| formula | symmetry | theory | result |
|---|---|---|---|
| hexagonal LaZrZn4 | #191 | r²SCAN | average Bader charge of La 1.45 e; average Bader charge of Zr 1.39 e; average Bader charge of Zn -0.71 e |
| tetragonal Pd4Pt5Cu | #123 | r²SCAN | average Bader charge of Pd 0.14 e; average Bader charge of Pt -0.19 e; average Bader charge of Cu 0.42 e |
| MoOF | P3m1 | r²SCAN+U+rVV10 | average Bader charge of Mo 1.99 e; average Bader charge of O -1.21 e; average Bader charge of F -0.77 e |
| triclinic C4H6Cl4N2Te | #2 | r²SCAN+rVV10 | average Bader charge of C 0.53 e; average Bader charge of H 0.12 e; average Bader charge of N -1.38 e; average Bader charge of Te 1.98 e; average Bader charge of Cl -0.51 e |
| orthorhombic Ca5Si2As2 | #64 | r²SCAN+rVV10 | average Bader charge of Ca 1.39 e; average Bader charge of Si -1.44 e; average Bader charge of As -2.02 e |
| tetragonal Ti4MoC4 | #87 | r²SCAN | average Bader charge of Ti 1.67 e; average Bader charge of Mo 0.74 e; average Bader charge of C -1.85 e |
| orthorhombic Pt6Zn5Al | #71 | r²SCAN | average Bader charge of Pt -0.91 e; average Bader charge of Zn 0.66 e; average Bader charge of Al 2.19 e |
| orthorhombic SrAuGa4 | #63 | r²SCAN | average Bader charge of Sr 1.34 e; average Bader charge of Au -1.22 e; average Bader charge of Ga -0.03 e |